Computed values

Calculations on the neutral Mo vacancy (V_Mo) in MoSi in P4/nmm, #129 (32-atom cell) with r2SCAN+D3(BJ) yield a density of electronic states g(E) within roughly 0.4 eV on either side of the Fermi level of 0.373 states/eV per atom. Calculations on a (101) film of La3Ta2N6 (about 12 Å thick, with Cr for the outermost Ta) with DFT (PBEsol) yield a magnetic moment per atom of 0.12 μ_B/atom. With DFT (PBEsol), we obtain for AlMnCrTi in F-43m, #216 a magnetic moment per atom of 0.93 μ_B/atom. Calculations on the (110) surface of GaFeMn in I4mm, #107 (9.2 Å film) with HSE06 hybrid DFT yield a magnetic moment per atom of 2.13 μ_B/atom. Calculations on beta-MoSi2 in P6222 with HSE03 yield a strong optical absorption onset E_onset at 10 μm⁻¹ of 1.539 eV, a R at 589 nm of 54.71 %, a real refractive index (589 nm) of 6.029, an optical constant k at λ = 589 nm of 1.960, a real refractive index (193 nm) of 2.776 and an optical constant k at λ = 193 nm of 3.820. When MoSi2 (C11b, I4/mmm) is measured, the refractive index is 2.991 (single crystal, at 400 nm, along c, ellipsometry). With r2SCAN meta-GGA, we obtain for the (100) surface of BiSc5 in Cmmm, #65 (4.5 Å film) an average nearest-neighbor distance ⟨dNN⟩ of 3.077 Å, a film thickness measured between the outermost atomic centers of 2.574 Å and a minimum atomic pair distance r_min of 3.033 Å. With optB86b-vdW+U+SOC, we obtain for PrAgSb2 in P4/nmm a magnetic moment per atom of 0.49 μ_B/atom. With DFT-LDA, we obtain for Sn2AgSe3 in Immm, #71 a density of electronic states g(E) within roughly 0.2 eV on either side of the Fermi level of 0.358 states/eV per atom. Calculations on Fe6Co2PdPtNi2 in Cm with DFT (PBEsol) yield a mass density of 10.37 g/cm^3, an average nearest-neighbor distance ⟨dNN⟩ of 2.484 Å, an a of 7.262 Å, a b lattice parameter of 7.139 Å, a unit cell dimension c of 5.683 Å and an angle between the a and c axes of the conventional cell of 108.6 degrees. Calculations on the (100) surface of PbFCl-type BaFCl (6.5 Å film) with r2SCAN meta-GGA yield an E_vac − E_VBM of 6.05 eV. With DFT-LDA, we obtain for TiAsSe4 in P2/m, #10 a density of electronic states g(E) within roughly 0.4 eV on either side of the Fermi level of 0.455 states/eV per atom. With rev-vdW-DF2, we obtain for neutral antisite Sb on the Pd sublattice (Sb_Pd) (site 3 of 3) in Pd3Ca2Sb4 in I4/mmm, #139 (36-atom cell) a density of electronic states g(E) within roughly 0.4 eV on either side of the Fermi level of 0.409 states/eV per atom.